Computed values

## gas-phase reaction HfCp2Cl2 + cyclo[CH2SiH2CH2SiH2] → Hf(CH2SiH2CH2SiH2(cyclo[CHCHCHCHCH]))CpCl2, second reactant: a molecular model of a carbosilane ring of two Si; surface modeled: a low-k organosilicate
ωB97X-D3(BJ) results
Hf-C distance (reacting bond in the first reactant): 2.48 Å
Hf-C Mayer bond order (reacting bond in the first reactant): 1.80
Hirshfeld charge on the Hf in the first reactant: 0.51 e
Si-C distance (reacting bond in the second reactant): 1.89 Å
Si-C Mayer bond order (reacting bond in the second reactant): 1.03
Hirshfeld charge on the Si at the reaction site in the second reactant: 0.34 e